First-principles data

hexagonal Sn4C2AsSe (P-6m2) by MACE-MPA-0 (machine-learned potential) → volume 18.4 Å³/atom
Hf2W2C3 (C2/m) by r2SCAN → volume 12.6 Å³/atom